Simulation summary

B1 NdN(110) surface, 5.3 Å film / GGA-PBEsol / mean nearest-neighbour distance: 2.355 Å / film thickness measured between the outermost atomic centers: 3.356 Å / minimum atomic pair distance r_min: 2.278 Å
AlIn5As6(10-10) surface (P31m, No. 157), 12.7 Å film / r²SCAN / valence band maximum below the vacuum level: 5.2 eV
N2H3I3 (P2_1/m, No. 11), V_H^0 center (site 1 of 2), 32-atom cell / r2SCAN+D3(BJ) / net spin magnetic moment per cell: 1 μB / maximum site-projected spin moment: 0.551 μB
Ni3Ti2Si4 (P2_1/c, No. 14), Hf_Ti center, 1 in 8 / GGA-PBEsol / N(E) within ~0.4 eV of EF: 0.459 states/eV per atom
Cd2RaSb2 (P-3m1, No. 164), In_Cd center, 1 in 12 / r²SCAN / ΔE_sub: 0.5 eV
La4Ag3Sn (I4/mmm), (100) surface, 5.4 Å film / r2SCAN+SOC / electron work function: 2.8 eV
ZnAgMgSr (R3m, No. 160) / GGA-PBEsol / wavenumber of the lowest-lying optical phonon at the Brillouin zone centre (negative if imaginary): 78.36 cm^-1
α-Cu3V2O8 (P-1), Ta substituting for V, 1 in 4 / GGA-PBEsol (remark: doubtful) / ΔE_sub: -0.8 eV
Co5Ti (Cmmm, No. 65) / GGA-PBEsol (remark: without LO-TO splitting) / highest-frequency Γ mode without LO–TO splitting: 290 cm^-1
LiCsSeO4 (F-43m, No. 216) / LDA (remark: doubtful: it includes the strain energy of another functional's geometry) / E_form: -1.7 eV per atom
Be2GeSiAs2P2 (P1, No. 1) / OFR2 / directionally averaged hole effective mass (harmonic mean): 0.272 m₀ / energy relative to the composition-weighted average of Be2GeSiP4 and Be2GeSiAs4 in their I-4 forms: 3.640 meV per atom
SnAgBaNaSe4(100) surface (I-4, No. 82), 3.7 Å film / HSE06 / valence band maximum below the vacuum level: 6.3 eV
NbLi5O5 (C2/c, No. 15), V_Li^0 center (site 1 of 3), 44-atom cell / HSE06 / net spin magnetic moment per cell: 1 μB
Al4In4P3As5 (Cm, No. 8) / r2SCAN0 / calculated maximum bandgap in the neighbourhood of the Fermi energy: 2.610 eV / calculated occupied-unoccupied gap: 2.610 eV
Cd3HgSe4 (Pm), under -1.2% of biaxial strain in the (100) plane ({0001} on the underlying hexagonal axes) / GGA-PBEsol / lattice constant a: 7.141 Å / lattice parameter b: 4.260 Å / c-axis lattice parameter: 7.368 Å
CuAg3(100) surface (P4/nmm, No. 129), 4.3 Å film / HSE06 (remark: doubtful: it includes the strain energy of another functional's geometry) / E_surf: 1.0 J m⁻²